Calculated properties

compound; system; theory; remark; ΔE_ads for the molecularly adsorbed state (negative = stable) [eV]
pristine (100) surface of TiN; "(ethylcyclopentadienyl)(pyrrolyl)ruthenium adsorbed on a full inhibitor layer of acetic acid (bound by AcOH → C2H3O2* + ½ H2; 5.6 per nm²), less one molecule per cell,, in-plane cell area 1.78 nm²"; optB88-vdW//r2SCAN+rVV10; "not checked against measurements; its electronic state is in doubt"; -1.47
amorphous HfO2 film surface with an areal OH density of 6.7/nm²; "tetraisopropoxohafnium adsorbed on a full inhibitor layer of bis(dimethylamino)dimethylsilane (bound by SiMe2(NMe2)2 + H* → SiC4H12N* + C2H7N; 1.7 per nm²), less one molecule per cell,, in-plane cell area 1.19 nm²"; HSE06-D3(BJ)//r2SCAN+rVV10; "not checked against measurements; crowded by its periodic images; includes a rearrangement of the surface; one patch of a glass that a learned potential made"; -1.98
dried amorphous SiO2, with strained, exposed Si and 1.4 free OH per nm²; "H2 adsorbed on a full inhibitor layer of aniline (bound by aniline → C6H6N* + H*; 1.4 per nm²), 1.45 nm² cell"; HSE06-D3(BJ)//r2SCAN+rVV10; "r2SCAN+rVV10 missed its lab check on layers' densities and losses; one patch of a glass that a learned potential made; the slab has a lower form"; -0.09
(2×2) oxygen-covered Ru(0001) surface (¼ ML in threefold hcp sites); "bis(ethylcyclopentadienyl)ruthenium adsorbed on a full inhibitor layer of aniline (bound by aniline → C6H6N* + ½ H2; 4.0 per nm²), in-plane cell area 1.76 nm²"; r2SCAN+rVV10; not checked against measurements; -0.71
bare W(110) surface; "MoO2Br2 adsorbed on a full inhibitor layer of (dimethylamino)trimethylsilane (bound by SiMe3(NMe2) → SiC5H14N* + ½ H2; 2.0 per nm²), in-plane cell area 1.48 nm²"; optB88-vdW//r2SCAN+rVV10; not checked against measurements; -3.98